Calculated properties

Calculations on γ′-tetracobalt nitride with PBEsol yield a formation enthalpy of 0.01 eV per atom. Calculations on SnSi3O8 in C2 (+3% biaxial strain in the (001) plane) with PBEsol yield a mean biaxial stress (tension positive) of 0.755 GPa. Calculations on C40 titanium disilicide (+1% biaxial strain in the (10-10) plane) with HSE06 yield a density of states N(E) averaged over approximately EF ± 0.2 eV of 0.311 states/eV per atom, an elastic strain energy of 3.509 meV atom⁻¹ and a mean biaxial stress (tension positive) of 4.040 GPa. Calculations on SnCu2SbBi2 in Cm with PET-MAD-S 1.6 (machine-learned potential) yield a formation enthalpy of 0.14 eV per atom. With r2SCAN, we obtain for KHgF3 in Pm-3m an incompressibility of 60 GPa. Calculations on Ca3MgTe4O16 in C2 with DD-PBE0 yield a calculated VBM–CBM gap of 4.39 eV. Calculations on Mn4CoIr7 in C2 with r2SCAN (remark: not the ground state) yield a net magnetic moment μ of 0.99 μ_B/atom. With BLYP, we obtain for RbBaP in F-43m a lowest optical-branch frequency at the BZ center (negative for an imaginary mode) of 85.27 cm⁻¹. Calculations on PdU2C2 in I4/mmm with MACE-MPA-0 (machine-learned potential) yield a cell volume per atom of 15.3 Å³ per atom. Calculations on Ag2SiSe3 in Cc with PBEsol yield an electron effective mass of 0.08 mₑ. Calculations on C3H5F5NNb in Pna21 with HSE06+D3(BJ) yield a lowest optical-branch frequency at the BZ center (negative for an imaginary mode) of 10.28 cm⁻¹. Calculations on Mo3PtS4Te4 in R3m with HSE06 yield a density of states N(E) averaged over approximately EF ± 0.4 eV of 0.194 states/eV per atom.